Calculated properties

According to r2SCAN meta-GGA, Zr$_{6}$In$_{2}$N [P4/mmm] (under uniaxial strain of +0.5% in the [110] direction) has a volume per atom of 20.2 A^3/atom.

According to HSE06+D3, SiH2Br2 [C2/c] has a calculated lowest direct bandgap of 6.226 eV.